Simulation summary

Within r²SCAN+rVV10, TlAsSe2 (P21/c) is found to have a formation energy of -0.28 eV per atom.